First-principles data

crystal; symmetry; case; method; remark; result
K2PbI4; C2/m, no. 12; -; r2SCAN+SOC; -; theoretical band gap 2.21 eV
RbNaCa2AsSb; P4mm, no. 99; -; r2SCAN meta-GGA; without LO-TO splitting; highest-frequency Γ mode without LO–TO splitting 217 cm⁻¹
Ca4PBiO; I4mm; -; SevenNet-0 (machine-learned potential); -; formation energy -1.59 eV/atom
LaNi4Ge; Cmmm, no. 65; -; r2SCAN meta-GGA; -; "unit-cell edge length a 5.171 Å; unit cell dimension b 8.410 Å; lattice parameter c 4.014 Å; theoretical density 8.492 g/cc; average nearest-neighbor distance ⟨dNN⟩ 2.513 Å; average distance d_avg from La to the 18 nearest atoms 3.106 Å"
MgAg2SiTe4; I-42m; -; r2SCAN meta-GGA; -; direction-averaged hole mass mh (harmonic mean) 0.286 mₑ
Ca2BeSbBi; Cmc21; -; DFT (PBEsol); -; volume 26.3 Å³ per atom
CaMg5As4; P-3m1, no. 164; biaxial ε∥ = -1.5%, (10-10) plane; HSE12; -; "theoretical direct band gap 2.268 eV; strain energy Es 3.250 meV atom⁻¹; average in-plane stress (σxx + σyy)/2 (tensile > 0) -1.604 GPa"
TiNiGe; P-62m, no. 189; -; r2SCAN-L; -; formation energy -0.61 eV/atom